First-principles data

Q: What does r2SCAN give for polar orthorhombic (Pca21) ZrO2 with Ti on 25% of the cation sites (unstressed, one Zr24Ti8O64 SQS, uniform polarization inversion, SA-type oxygen displacement across the cation planes, Pbcm structure on the path) (remark: not checked against measurements)?
A: The relative energy of the reversed state (initial state = 0, dopants not redistributed) is 6.0 meV per formula unit and the ferroelectric polarization Ps along c, half of the total reversal 2P_s is 93.7 μC/cm².

Q: What does RPBE on r2SCAN geometries give for an Pt atom inserted into amorphous TaN (starting positions at the largest voids, after relaxation, mean over sites) (remark: not checked against measurements; a learned potential made the glass)?
A: The incorporation energy with respect to bulk Pt is 0.65 eV.

Task: estimate the ωB97M-V//ωB97X-D3(BJ) result for the gas-phase dissociative electron attachment e⁻ + SiH(OMe)2 → SiH(OMe) + OCH3⁻ (remark: not checked against measurements).
Answer: Eth (thermochemical, 0 K) 1.68 eV

Q: What does PBE0-D3(BJ)//ωB97X-D3(BJ) give for the gas-phase dissociative ionization e⁻ + SiH3(CH2SiMe3) → SiH2(CH2SiMe3) + H⁺ + 2 e⁻ (remark: not checked against measurements)?
A: The Eth (thermochemical, 0 K) is 17.32 eV.

Q: What does B2GP-PLYP-D3(BJ)//ωB97X-D3(BJ) give for gas-phase dissociative attachment (e + CF3CF=CH2 → F + CH2CFCF2⁻) (parent molecule: 2,3,3,3-tetrafluoropropene) (remark: not checked against measurements)?
A: The Eth (thermochemical, 0 K) is 3.79 eV.

Q: What does r2SCAN+rVV10 give for a surface Ru atom (bonded to 9 Ru, and to Cl of the adsorbate; level with the adsorbate-free surface's top heavy atom; one of 3 alike) beside reacted AlMeCl2 (split into CH3AlCl (on Ru) and Cl (on Ru)) on bare Ru(0001) (coverage 0.99 per nm²) (remark: other products may be lower)?
A: The shortest Ru-Ru bond distance is 2.59 Å, the longest Ru–Ru bond length is 2.75 Å and the interatomic distance of the Ru-Cl bond (substrate to adsorbate) is 2.49 Å.

Q: What does HSE06 give for a Pt atom occupying a Zr lattice site (Pt_Zr) in m-ZrO2 (ground-state configuration in each charge state) (remark: the supercell may bias an open shell's anisotropy; not checked against measurements)?
A: The formation energy shift per percent of tensile biaxial (001) strain, q = +1, at EF = EV is 147 meV/% and the strain coefficient of the formation energy for uniaxial stress along [100], tension positive, charge state q = +1, EF = VBM is 21 meV/%.

Q: What does r2SCAN give for Ru at the Cu(111)/TiN(111) coincidence interface with Ti-terminated TiN (1 solute per 0.66 nm², 4:3 surface unit cell match, twist angle 30°, TiN strain -2.4% and -2.4%) (remark: not checked against measurements; an idealized interface, with no sites tried inside the TiN; the conductor would break within itself first)?
A: The free-surface segregation energy of a solute from a substitutional site in bulk Cu to the Cu fracture surface (negative if bound) is 0.14 eV.

Task: estimate the HISS result for a S atom occupying an O lattice site (S_O) in InGaZnO4 (P2/m) (cation-ordered structure, O site coordinated by 1 Ga + 3 In, average distance 2.15 Å, total magnetic moment 1 μB for q = +5 and 0 μB for q = +4, metastable configuration for q = +4) (remark: it has rearranged away from the named sites; one charge is never the lowest (negative U); an unsure charge correction).
Answer: configuration-coordinate difference ΔQ between the q = +5 and q = +4 equilibrium geometries 3.04 amu^½ Å and largest atomic displacement between the +5 and +4 charge states 0.38 Å

Task: estimate the B2GP-PLYP-D3(BJ)//ωB97X-D3(BJ) result for I-atom loss on electron ionization of gaseous AsO2I (products: AsO2⁺ + I + 2 e⁻) (remark: not checked against measurements).
Answer: Eth (thermochemical, 0 K) 12.31 eV

Q: What does PBE0-D3(BJ) on r2SCAN+rVV10 geometries give for the reaction Si-N + HF → Si-F + H-N of one molecule with one Si-N bond in a-Si2N2O (attack at Si bearing 1 O and 3 N, one 1.75 Å bond chosen as representative, leaving N attached to 3 Si with its other bonds 87° and 134° from it) (remark: barely checked against measurements; a learned potential made the glass; other bonds change too; probably about 0.2 eV too low, to judge by coupled cluster on molecules; the highest of 3 saddles)?
A: The ETS (vs. free gas + empty glass) is 1.57 eV and the ETS − E(lowest state of the molecule beside the bond) is 2.04 eV.

Task: estimate the r2SCAN+rVV10 result for one Mo atom on free-standing pristine monolayer 1H-WSe2, at 2% biaxial tension (where it lands).
Answer: electrons lost by Mo according to Bader charge analysis 0.36 e, local magnetic moment on the Mo atom from Hirshfeld partitioning 4.94 μ_B, N↑ − N↓ 6 μ_B and nearest-neighbor Mo–Se distance 2.81 Å